NbRh₂Pd₂ intermetallic (Cmcm) by r²SCAN → worst-axis ρ0λ 22.9 ×10⁻¹⁶ Ω m²
CoRh₂Pt₈ intermetallic (C2/m) by r²SCAN → worst-axis ρ0λ 10.4 ×10⁻¹⁶ Ω m², current spin polarization -9 %